Computed values

Formula, Space group, Theory, Bulk modulus [GPa]
Sc2Bi4O9, C2/m, MACE-MPA-0 (machine-learned potential), 64